Mg2ZnTe3 (Cc)
functional: r2SCAN+rVV10
lattice thermal conductivity along a at 300 K by the Boltzmann equation in r2SCAN: 10.41 W/(m K)
lattice thermal conductivity along b at 300 K by the Boltzmann equation in r2SCAN: 9.45 W/(m K)
lattice thermal conductivity along c at 300 K by the Boltzmann equation in r2SCAN: 10.37 W/(m K)
free path beyond which half of the heat is carried at 300 K by the Boltzmann equation in r2SCAN: 249.1 nm
mean lattice thermal conductivity with one isotope of each element at 300 K by the Boltzmann equation in r2SCAN: 10.27 W/(m K)
share of the heat-carrying phonons' scattering that is by four-phonon collisions at 300 K by the Boltzmann equation in r2SCAN: 18.0 %

Ti4ZnGa5 (P4/m)
functional: r2SCAN meta-GGA
density: 6.51 g/cm³
energy above competing phases: 24 meV/atom
cohesive energy: 3.91 eV/atom
states at Fermi level: 0.53 per eV per atom